Compound & System & Method & Remark & ⁷¹Ga NMR quadrupolar coupling parameter C_Q [MHz] \\
\hline
glassy InGaZnO4 & Ga atom (bonded to 4 O; 2.65 Å from the defect) at interstitial H (charge +1; as a hydroxyl; nearest metals Zn at 2.3 Å, Ga at 2.5 Å, Zn at 2.6 Å, Ga at 2.7 Å and Zn at 3.4 Å) & HSE06 on r²SCAN geometries & such values missed their lab check; a learned potential made the glass & 20.9 \\